bare β-Si3N4(0001), surface Si atom (bonded to 3 N, and to N of the adsorbate; 0.2 Å below the adsorbate-free surface's top heavy atom) beside intact adsorbed HNMe2, coverage 0.67 per nm²; r²SCAN+rVV10 (remark: the surface is metastable, as it has a lower form); shortest bond length Si-N 1.62 Å; longest bond length Si-N 1.80 Å; bond length Si-N (to the adsorbate) 1.88 Å